Computed values

According to r²SCAN with HSE06 band edges, a tin-on-strontium antisite in SrSnO3 (space group Imma) (in the growth regime where the defect forms most readily) (remark: further charges may be stable; The perfect crystal gains by a distortion that a defect or a carrier set off in another calculation, so it is probably unstable at 0 K, and these numbers are for the undistorted form) has a formation energy with Fermi level at valence band top (charge +2) of -3.61 eV, a formation energy with Fermi level at valence band top (charge +1) of -1.01 eV and a formation energy with Fermi level at valence band top (charge 0) of 1.19 eV.